Calculated properties

Compound	Space group	System	Theory	Calculated band gap E_g [eV]	experiment
ScGe3	Cmcm	(001) surface, 7.6 Å film	HSE06	0.0	-
(0001) Rh4Ni surface	R-3m	slab thickness = 10.7 Å	WC	0.0	-
(100) MgH2OCl2 surface	Pnma	slab thickness = 13.2 Å	HSE06	6.2	-
RbO4Br	Pnma	-	r2SCAN	4.3	-
(110) Hf2NbCN2 surface	I4mm	slab thickness = 6.7 Å	HSE06	0.0	-
Mg2ZrAgAuGa2	P2/m	-	vdW-DF3-opt2	0.0	-
SiSn	C2	-	HSE06	0.7	-
(11-20) CsLuTe2 surface	P6_3/mmc	slab thickness = 6.6 Å	HSE06	2.0	-
(110) NiBi2 surface	Pa-3	slab thickness = 9.2 Å	rev-vdW-DF2	0.0	-
La6RuTe5	C2/m	-	r2SCAN	0.0	-
(100) GaAl4PSb4 surface	Imm2	slab thickness = 8.5 Å	HSE06	1.5	-
NbRh2Al3	-	(110) film, about 8 Å thick (on the ordered crystal's own axes)	PBEsol	0.0	-
BaAu5	P6/mmm	-	HISS	0.0	band gap = 0 eV (a metal, no gap)
In4AlP3Sb2	Imm2	-	evGW@r2SCAN	1.0	-
CoMg3In	P4/mmm	-	HSE06	0.0	-
AgPbI3	Cmc2_1	-	HSE06+D3(BJ)	3.1	-